Computed values

HSE06 ΔSCF on HSE06+D3(BJ) geometries predicts that a Se atom (bonded to 1 O at 1.72 Å and 3 W at 2.49 to 2.54 Å; 1.7 Å from the defect's centre; 1.4 Å into the monolayer WSe2 from the interface) at an O dangling bond (backed by one Hf) (charge +1; 0.3 Å into the amorphous HfO2 from the interface) in a stack of HfO$_{2}$ (amorphous) on WSe$_{2}$ (monolayer) (remark: atoms' shifts narrowly missed their lab check; one small model of the interface; includes a wider rearrangement of the stack; atoms move off their sites) has a core-level Se 3d binding-energy shift (relative to the mean line inside the monolayer WSe2 without the defect) of 2.07 eV.

PBEsol ΔSCF on r²SCAN geometries gives Al on Zn's site next to a vacancy of Zn in zinc-blende ZnSe in F-43m (charge -1, atom: Se with 1 Al at 2.35 Å and 2 Zn at 2.44 Å, 2.4 Å from the defect) (remark: such values missed their lab check, which had only other elements) a core-level Se 3d binding-energy shift (relative to the perfect crystal) of -0.52 eV.

PBEsol ΔSCF on r²SCAN geometries gives a defect pair of a Zn-for-Ga substitution and a Se-for-As substitution in cubic gallium(III) arsenide (charge 0, atom: Se with 3 Ga at 2.52 to 2.53 Å and 1 Zn at 2.58 Å, part of the defect) (remark: such values missed their lab check, which had only other elements; one k-point can split like atoms by about 0.3 eV) a core-level Se 3d binding-energy shift (relative to Se on As's site at charge +1) of -0.37 eV.